Simulation summary

Formula; Space group; System; Theory; Computed electronic band gap [eV]; lab value
alpha-quartz-type CO₂; -; under an applied pressure of 10 GPa; GW (G0W0@PBEsol); 9.2; -
HfSiO4; Cmmm; on the lattice of HfGeO4; HSE06@PBE; 3.7; unstrained HfSiO4 (amorphous): band gap = 6.0 eV
ScLuAl2O6; P21/c; at 3 GPa; HSE06; 4.9; -
monoclinic Ru₄PdNi₃Si₄; Pm; -; LDA; 0.0; -